compound	symmetry	functional	E_inv (PBE, < 0 if inverted) [eV]
Li2InSb	Fm-3m, no. 225	PBE with spin-orbit coupling	-0.60
Mg2Pb	Fm-3m, no. 225	PBE with spin-orbit coupling	-0.30
tetradymite-type Bi2Te2Se	R-3m, no. 166	PBE with spin-orbit coupling	-0.39